Task: estimate the r2SCAN on r2SCAN+rVV10 geometries result for a surface In atom (bonded to 5 O, and to O of the adsorbate; 1.4 Å below the adsorbate-free surface's top heavy atom; one of 2 alike) beside the adsorbed product of the step OH* + EtOH → OEt* + H2O on OH-terminated bixbyite In2O3(111) with a bridging OH density of 3.4 nm⁻² (surface coverage 0.56 nm⁻²) (remark: the product may have lower forms).
Answer: Bader charge of In (ground state) 1.94 e, Bader charge of In (with the core hole, counting its charge) 2.36 e and range of the initial-state In 3d5/2 shifts over the like atoms (highest less lowest) 0.09 eV